Calculated properties

crystal & case & functional & work function [eV] \\
\hline
PdAuAg & (100)-oriented film, about 9 Å thick (on the ordered crystal's own axes), with Mg for the outermost Ag & HSE06 & 4.4 \\